Calculated properties

[r2SCAN] Zr5CuZn4 (space group P4/mmm): field gradient Vzz (Cu) = -2.08 ×10²¹ V/m², field gradient's asymmetry (Cu) = 0.00, quadrupole coupling size (Cu) = 11.1 MHz, highest NQR line (Cu) = 5.53 MHz
[r²SCAN+rVV10] Tl3Ge2Br7 (space group I4/mmm): hole mass (in the ab plane) = 0.089 m_e, hole mass (along c) = 37 m_e